Simulation summary

DFT (r2SCAN) run on MgScCuPt (space group P4mm) finished: ΔH_f = -0.67 eV/atom
SCAN+rVV10 run on Ba2FeCd (space group R3m) (remark: doubtful: it includes the strain energy of another functional's geometry) finished: ΔH_f = 0.16 eV/atom
SCAN run on ordered In0.5Ga0.5P0.5Sb0.5 (space group Cc) (remark: doubtful: it includes the strain energy of another functional's geometry) finished: ΔH_f = -0.24 eV/atom
DFT (r2SCAN) run on Fr2K2OCl2 (space group I4/mmm) finished: ΔH_f = -1.76 eV/atom
PET-OMat-S (machine-learned potential) run on CoPtFe (space group Imm2) finished: ΔH_f = -0.10 eV/atom
LAK run on ScTiCu4GaAl (space group P4/mmm) finished: ΔH_f = -0.34 eV/atom
DFT-PBEsol run on BaAgSi3 (space group I4mm) finished: ΔH_f = -0.30 eV/atom
TM run on Ti2NbMoAl4 (space group Pmmm) (remark: doubtful: it includes the strain energy of another functional's geometry) finished: ΔH_f = -0.34 eV/atom
OFR2 run on Ti7Ge (space group Pm-3) finished: ΔH_f = -0.15 eV/atom
r2SCAN+rVV10 run on ScHfRuPt (space group F-43m) finished: ΔH_f = -0.95 eV/atom
SG4 run on ordered Zn0.5Cd0.5SnP1.5As0.5 (space group P1) (remark: doubtful: it includes the strain energy of another functional's geometry) finished: ΔH_f = -0.09 eV/atom
DFT (LDA) run on KBaV2O6 (space group Fm-3m) (remark: doubtful: it includes the strain energy of another functional's geometry) finished: ΔH_f = -2.83 eV/atom
rMS-RPBEl run on Mg3SnSe4 (space group I-42m) finished: ΔH_f = -0.93 eV/atom
rev-vdW-DF2 run on Ni2SnPb7 (space group C2) (remark: doubtful: it includes the strain energy of another functional's geometry) finished: ΔH_f = 0.11 eV/atom
DFT-PBEsol run on HfPt (space group P21/m) (remark: doubtful: it relaxed to a cell whose proportions differ from the given one's by over 8%) finished: ΔH_f = -1.11 eV/atom [lab value: HfPt (phase not stated): formation enthalpy = -226.7 kJ/mol (crystal structure not reported)]
DFT (r2SCAN) run on MgCd2BeTe4 (space group Pm) finished: ΔH_f = -0.61 eV/atom
r2SCAN+rVV10 run on Al4NP3 (space group P3m1) finished: ΔH_f = -0.71 eV/atom
DFT-PBEsol run on Ba2Ni3S5 (space group Cmmm) finished: ΔH_f = -0.93 eV/atom
DFT (r2SCAN) run on ordered InAs0.5Sb0.5 (space group P4/nmm) finished: ΔH_f = -0.05 eV/atom
rev-vdW-DF2 run on TiPtAu (space group I4mm) (remark: doubtful: it includes the strain energy of another functional's geometry) finished: ΔH_f = -0.73 eV/atom
MS1 run on Ti3VC2As2 (space group P3m1) (remark: doubtful: it includes the strain energy of another functional's geometry) finished: ΔH_f = -0.86 eV/atom
DFT-PBEsol run on L1₂-ordered Pt3Ag finished: ΔH_f = 0.03 eV/atom
PET-OMAD-S (machine-learned potential) run on Mg4NbPN6 (space group Cm) finished: ΔH_f = -1.05 eV/atom
hybrid DFT (HSE06) run on ordered Hg0.4Zn0.6S0.4Te0.6 (space group Imm2) finished: ΔH_f = -0.51 eV/atom
PET-OMat-S (machine-learned potential) run on HfTaW2Si2 (space group Fmm2) finished: ΔH_f = -0.36 eV/atom
PET-MAD-S 1.6 (machine-learned potential) run on La2PtAl (space group Amm2) finished: ΔH_f = -0.83 eV/atom
PET-OMAD-S (machine-learned potential) run on HfTiVSi6 (space group Cm) (remark: doubtful: it relaxed to a cell whose proportions differ from the given one's by over 8%) finished: ΔH_f = -0.44 eV/atom
optB86b-vdW run on AgCuMn2O4 (space group P-6m2) (remark: not the ground state; doubtful: it includes the strain energy of another functional's geometry) finished: ΔH_f = -1.27 eV/atom
MS-PBEl run on Mg3Ir2PtIn3 (space group P-62m) finished: ΔH_f = -0.35 eV/atom
AM05 run on RbSrRhF6 (space group P312) finished: ΔH_f = -2.63 eV/atom
DFT (r2SCAN) run on ZrRu4Al3 (space group P4/mmm) finished: ΔH_f = -0.74 eV/atom
WC run on LaNb2Al4 (space group I4/mmm) finished: ΔH_f = -0.36 eV/atom